DFT results

Within DFT-r2SCAN, LaSc(BO₃)₂(011̄2) (R3̄) (against: SiC) is found to have an ionisation potential from a semi-local functional of 7.81 eV and a semilocal EA of 2.57 eV.
The (100) surface of Sn2GeS3 (Pnma) (against: TiO2) was studied in r²SCAN+rVV10, where its ionisation potential from a semi-local functional equals 4.46 eV and its semilocal EA equals 3.66 eV.
Within DFT-r2SCAN, Sr₂ZrSnSi₂O₁₀(110) (P1̄) (against: GaN) is found to have an ionisation potential from a semi-local functional of 6.82 eV and a semilocal EA of 2.11 eV.
Within r²SCAN+rVV10, the (010) facet of thallium yttrium zinc sulfide TlYZnS₃ (Cmcm) is found to have an ionisation potential from a semi-local functional of 4.80 eV and a semilocal EA of 2.12 eV.
InGeAsO₆(101̄2) (P3̄1c) was studied in r²SCAN+rVV10, where its ionisation potential from a semi-local functional equals 8.40 eV and its semilocal EA equals 5.61 eV.
Ca₅Ga₁₂(OH)₈S₁₂Cl₂(0001) (P3̄m1) was studied in r²SCAN+rVV10, where its ionisation potential from a semi-local functional equals 8.70 eV and its semilocal EA equals 8.10 eV.
The (001) surface of LiTlBa2Mg4W2O8(PO4)4 (C2) was studied in r²SCAN+rVV10, where its ionisation potential from a semi-local functional equals 9.75 eV and its semilocal EA equals 6.82 eV.
GeSi₂O₆(100) (Pnma) (against: GaAs) was studied in r²SCAN+rVV10, where its ionisation potential from a semi-local functional equals 8.74 eV and its semilocal EA equals 3.96 eV.
Within r²SCAN+rVV10, the (0001) surface of Lu2Sc2O4(OH)2Se (R-3m) is found to have an ionisation potential from a semi-local functional of 2.24 eV and a semilocal EA of 0.06 eV.
The (0001) facet of In₄Ga₃O₉(AsO₄) (R3̄) was studied in r²SCAN+rVV10, where its ionisation potential from a semi-local functional equals 9.49 eV and its semilocal EA equals 8.11 eV.
ZnGaIO₆(110) (P4₂nm) (against: GaN) was studied in r²SCAN+rVV10, where its ionisation potential from a semi-local functional equals 8.80 eV and its semilocal EA equals 7.41 eV.
Within r²SCAN+rVV10, the (010) surface of BiZnF7 (Imma) is found to have an ionisation potential from a semi-local functional of 10.09 eV and a semilocal EA of 8.50 eV.